r2SCAN+rVV10 predicts that C6H12O4 (P2/c, No. 13) has an energy above the hull (EAH) of 382 meV atom⁻¹, a cohesive energy per atom of 4.15 eV/atom and a mass per unit volume of 1.43 g cm⁻³.
HSE06 hybrid DFT predicts that LiNpF6 (Fm-3m) has a calculated minimum direct band gap of 3.44 eV.